First-principles data

Task: estimate the r²SCAN result for a nanosheet of ScGeBiTe4 (+0.5% biaxial strain in its plane) (remark: doubtful).
Answer: conduction band minimum below the vacuum level 5.0 eV

Task: estimate the AM05 result for AuNiO2 (C2/c) (remark: doubtful: it includes the strain energy of another functional's geometry).
Answer: formation energy -0.5 eV atom⁻¹

Q: What does vdW-DF-C09 give for Ru4Al5Ge (Cmmm) (remark: doubtful: it includes the strain energy of another functional's geometry)?
A: The formation energy is -0.5 eV atom⁻¹.

Q: What does vdW-DF2 give for Ta7Ru (I4/mmm)?
A: The V/N is 19 A^3/atom.

Task: estimate the PBEsol+DMFT result for MnFeCo3PtNi2 (P2/m) (+3.6% biaxial strain in the (001) plane).
Answer: largest paramagnetic-state d-shell local moment at long times 3.406 μ_B and largest instantaneous d-shell moment m_inst 3.603 μ_B

Q: What does DFT-LDA give for ordered Ba0.5Sr0.5Cl2 (P4/mmm)?
A: The polycrystalline shear modulus in the Voigt-Reuss-Hill approximation is 15.93 GPa, the VRH-averaged elastic modulus E is 43.01 GPa, the second-order elastic constant C11 is 67.96 GPa, the second-order elastic constant C12 is 41.14 GPa and the second-order elastic constant C13 is 33.23 GPa.

Q: What does r²SCAN give for HfZr5C3N3 (Cm) (-3.6% biaxial strain in the (001) plane, other dimensions held)?
A: The average nearest-neighbour interatomic distance is 2.229 Å, the minimum distance from C to its nearest neighbors is 2.217 Å and the maximum first-shell C–neighbour separation r_max is 2.321 Å.

Task: estimate the r²SCAN result for PdCu2Si (I-4m2).
Answer: V/N 13 A^3/atom

Q: What does BEEF-vdW give for antimony pentaselenide (C2/m) (remark: doubtful: it includes the strain energy of another functional's geometry)?
A: The formation energy is -0.1 eV atom⁻¹.

Task: estimate the GGA-PBEsol result for AgPtCu2 (P2/c) (+1% biaxial strain in the (001) plane).
Answer: calculated band gap E_g 0.0 eV

Q: What does B3LYP give for PbZn5Se4Te2 (P3m1) (on the lattice of PbCd5Se4Te2) (remark: doubtful: a control may not isolate what it is meant to, or may not be quite as described)?
A: The calculated band gap E_g is 0.6 eV.

Task: estimate the vdW-DF2 result for calcium pyrotantalate (Fd-3m).
Answer: ν_H 0.230, longitudinal wave velocity of the polycrystalline aggregate 6.676 km/s, polycrystalline transverse sound velocity 3.954 km/s and elastic Debye temperature θ_D 544.4 K

Q: What does GGA-PBEsol give for Nb3V (Cmcm) (-1% uniaxial strain along [001])?
A: The electronic density of states near the Fermi level (within about 0.2 eV) is 1.480 states/eV per atom, the strain-induced change in total energy is 1.038 meV per atom and the tension-positive uniaxial stress is -1.816 GPa.

Q: What does GGA-PBEsol give for In5GaP4Sb2 (Cm) (-0.8% biaxial strain in the (001) plane)?
A: The calculated band gap E_g is 0.0 eV.

Task: estimate the r2SCAN+D3(BJ) result for HfTe2 (P63mc).
Answer: electronic density of states near the Fermi level (within about 0.2 eV) 0.188 states/eV per atom

Q: What does r²SCAN give for NbIrGa5 (P4/mmm) (at 5 GPa)?
A: The unit cell dimension a is 4.155 Å, the lattice constant c is 6.409 Å, the crystal density is 9.511 g cm⁻³, the average nearest-neighbour interatomic distance is 2.571 Å, the minimum distance from Ga to its nearest neighbors is 2.494 Å and the maximum first-shell Ga–neighbour separation r_max is 2.938 Å.